[r²SCANh] SrTe₃ in P4̄2₁m, at 2 GPa: computed E_gap = 1.18 eV
[r2SCAN] NOTi₄ in I4₁md: density of states N(E) averaged over approximately EF ± 0.4 eV = 0.528 states/eV per atom
[AM05] CInN₂Ti₄ in P6̄m2: computed E_gap = 0.00 eV
[HSE06] O₇PbSr₃Ti in I4mm: formation energy from the elements = -2.48 eV atom⁻¹
[r2SCAN] Zr4N in Cmce: a-axis lattice constant = 6.468 Å, lattice parameter b = 11.49 Å, unit-cell edge length c = 5.257 Å, volumetric mass density = 6.441 g/cm3, average nearest-neighbor distance ⟨dNN⟩ = 2.254 Å
[PET-OMAD-S (machine-learned potential)] In4As3Sb in P-4m2: elastic modulus C44 = 31.13 GPa, Hill-averaged Poisson ratio = 0.297, HV (empirical estimate) = 3.444 GPa, polycrystalline longitudinal sound velocity = 3.749 km s⁻¹, vt (polycrystal) = 2.015 km s⁻¹, Debye temperature from elastic constants = 216.1 K
[vdW-DF3-opt2] CaMgRb₂Sb₂ in P4̄m2, constrained to the Rb₂CaMgBi₂ lattice: average electron effective mass = 0.14 mₑ
[SCAN] Cu3BiTe4 in P-43m (remark: doubtful: it includes the strain energy of another functional's geometry): formation energy from the elements = -0.06 eV atom⁻¹
[rev-vdW-DF2] Xe in Fmmm: V/N = 66.2 Å³ per atom
[r2SCAN] PtCo5Al6 in Cmmm, at 4 GPa: V/N = 11.7 Å³ per atom
[r²SCAN+rVV10] C₅Si₆Sn in P3m1: a-axis lattice constant = 2.937 Å, unit-cell edge length c = 20.39 Å, volumetric mass density = 3.785 g/cm3, average nearest-neighbor distance ⟨dNN⟩ = 1.917 Å, shortest bond length from Sn to its first coordination sphere = 2.699 Å, distance from Sn to its farthest first-shell neighbor = 2.937 Å
[r²SCAN+rVV10] MoS₂Se₄Sn₂ in C2/m: computed E_gap = 0.00 eV
[PET-OMAD-S (machine-learned potential)] ordered Ga₀.₆₂₅Al₀.₃₇₅As₀.₁₂₅Sb₀.₈₇₅ in Pmm2: lowest optical phonon frequency at Γ (imaginary shown as negative) = 42.76 1/cm
[PET-OMat-S (machine-learned potential)] MgHg3S2Se2 in Fmm2: formation energy from the elements = -0.44 eV atom⁻¹
[r²SCAN+D3(BJ)] C₁₂H₁₀Br₂CdN₂O₄ in P1̄: computed E_gap = 2.38 eV
[PET-OMat-S (machine-learned potential)] Au₆Cu₂Zn in Fmmm: V/N = 16.2 Å³ per atom